DFT results

Crystal  Space group  System  Method  E$_{vac}$ − E$_F$ [eV]
hexagonal GaCoHf  P$\bar{6}$2m  (30$\bar{3}$2) surface  DFT (r2SCAN)  4.18
tetragonal Ni$_5$Fe$_4$  I4/mmm  (001) surface  DFT (r2SCAN)  4.44